{"formula": "monoclinic Au4AsP5", "sg": "Cm", "xc": "SCAN", "remark": "doubtful: it includes the strain energy of another functional's geometry", "mixing enthalpy with respect to C2/m Au2P3 and C2/m Au2As3 [meV/atom]": -12.42}